Calculated properties

* Nb<sub>3</sub>WSe<sub>4</sub>S<sub>4</sub> in #1: PBE+D3(BJ) density 6.351 g/cm³, mean distance to the nearest neighbour 2.470 Å, lattice constant a 6.644 Å, lattice constant b 6.646 Å, lattice constant c 12.69 Å, mean distance from W to its 6 nearest neighbours 2.484 Å
* rhombohedral graphite (C) in R-3m, neutral C vacancy, 32-atom cell: LDA (remark: doubtful) net spin moment of the cell 0.000 μB